Calculated properties

r2SCAN+U predicts that HgFeF5 in Immm has a formation enthalpy of -2.17 eV/atom.

r2SCAN+U gives monoclinic ScNbO4 in Cm a formation enthalpy of -3.34 eV/atom.